{"compound": "Co substituting for Mo at the (112)[1-10] symmetric tilt grain boundary in C11b MoSi2", "system": "substituting on the most compressed Mo site, one solute atom per 0.82 nm²", "method": "r²SCAN", "remark": "not checked against measurements", "energy change on moving the solute from a substitutional site in bulk MoSi2 to the segregation site [eV]": -0.57}